Computed values

r²SCAN run on amorphous InGaZnO4 quenched at 270 K/ps, O atom (bonded to 2 In, 1 Ga and 1 Zn; to 1 In, 1 Ga and 1 Zn without the defect; 3.55 Å from the defect) at an O vacancy holding one H (charge +1; as H on metal; the missing O was bonded to 2 In and 2 Zn; nearest metals In at 1.9 Å, In at 2.4 Å, Zn at 2.8 Å, Zn at 2.8 Å and Zn at 3.0 Å) (remark: such values missed their lab check; a learned potential made the glass) finished: oxygen-17 quadrupolar coupling C_Q = 2.03 MHz, quadrupole asymmetry parameter η = 0.64